PET-MAD-S 1.6 (machine-learned potential) gives In2Al5As6Sb in R3m an elastic stiffness constant C44 of 29.46 GPa, a ν (Hill average) of 0.275, an empirical Vickers hardness estimate of 4.924 GPa, a polycrystalline P-wave velocity of 4.887 km/s, an aggregate shear-wave velocity VS of 2.721 km/s and a ΘD (elastic) of 307.7 K.